Calculated properties

| Formula | Symmetry | Functional | Spin-orbit-induced spin splitting in the valence band [meV] | Valence-band linear Rashba/Dresselhaus spin-splitting coefficient [eV Å] | Split-off gap in the conduction band [eV] | Spin splitting of the conduction band [meV] | Conduction band spin splitting parameter α_c [eV Å] |
|---|---|---|---|---|---|---|---|
| SrCa₃Hf₄O₁₂ | Pm, #6 | r²SCAN + SOC | 0.00 | 0.11 | 0.24 | 0.00 | 0.07 |